DFT results

1. o-hafnium(IV) oxide (#29), hafnium-site tantalum (Ta(Hf)), charge 0, spin 1/2, about C1 symmetry, nucleus: O with 1 Ta at 2.02 Å and 2 Hf at 2.13 to 2.15 Å, 2.02 Å from the atom with the most spin: DD-PBE0 on HSE06 geometries (remark: the electron may be partly the host's own) isotropic hyperfine interaction with the oxygen-17 nucleus 3.15 MHz, anisotropic ¹⁷O hyperfine coupling constant b (A∥ = a + 2b) -3.13 MHz, ¹⁷O quadrupolar coupling constant CQ 2.51 MHz, local spin population from Voronoi analysis 0.038 electrons
2. monoclinic zirconium(IV) oxide, lanthanum–hydrogen defect pair (La(Zr)–Hᵢ), charge -1, spin 1/2, about C1 symmetry, nucleus: O with 4 Zr at 2.14 to 2.26 Å, 2.19 Å from the atom with the most spin: r²SCAN on HSE06 geometries (remark: this charge is never the stable one; in a test radical the isotropic part was over 25% off the all-electron value) isotropic hyperfine interaction with the oxygen-17 nucleus -5.13 MHz, anisotropic ¹⁷O hyperfine coupling constant b (A∥ = a + 2b) -6.40 MHz
3. alpha-Al2O3 (R-3c), C on O's site next to C on O's site, charge +1, spin 1/2, about C1 symmetry, nucleus: O with 4 Al at 1.84 to 1.98 Å, 3.74 Å from the atom with the most spin: PBEsol on HSE06 geometries isotropic hyperfine interaction with the oxygen-17 nucleus -16.8 MHz, anisotropic ¹⁷O hyperfine coupling constant b (A∥ = a + 2b) -3.33 MHz, ¹⁷O quadrupolar coupling constant CQ 2.46 MHz, local spin population from Voronoi analysis 0.022 electrons